Computed values

crystal & symmetry & case & measured & method & remark & energy of formation [eV per atom] \\
\hline
hexagonal NScSn & P-6m2 & - & - & rMS-RPBEl & doubtful: it includes the strain energy of another functional's geometry & -0.65 \\
rhombohedral BaIn$_{2}$Sr & R3m & - & - & DFT-LDA & - & -0.39 \\
hexagonal B$_{6}$Lu$_{2}$Mg & P6$_{3}$/mmc & - & - & r²SCAN+SOC & doubtful: it includes the strain energy of another functional's geometry & -0.55 \\
orthorhombic Co$_{2}$Hf$_{3}$Pt$_{2}$Si$_{5}$ & Pmm2 & - & - & SevenNet-0 (machine-learned potential) & - & -0.73 \\
monoclinic MnNdOTe$_{2}$ & C2/m & - & - & GGA-PBEsol & - & -1.49 \\
tetragonal CdNaSi & P4/nmm & - & - & r2SCAN meta-GGA & - & 0.09 \\
trigonal S$_{3}$SeV$_{2}$ & P3m1 & - & - & rev-vdW-DF2 & - & -0.96 \\
trigonal AlIn$_{3}$N$_{3}$P & P3m1 & - & - & HSE06 hybrid DFT & doubtful: it includes the strain energy of another functional's geometry & -0.16 \\
hexagonal LaNi$_{2}$Pd$_{3}$ & P6/mmm & - & - & GGA-PBEsol & - & -0.43 \\
monoclinic Co$_{2}$Mn$_{3}$Ni$_{4}$Pt$_{3}$ & P2/m & - & - & r2SCAN meta-GGA & doubtful: it includes the strain energy of another functional's geometry & -0.19 \\
PbCl2-type Cl$_{2}$Sn & - & relaxed from P21/c & formation enthalpy = -325 kJ/mol (298 K) & rev-vdW-DF2 & - & -1.19 \\
cubic Ni$_{3}$S$_{4}$Sn & P-43m & - & - & GAM & - & 0.11 \\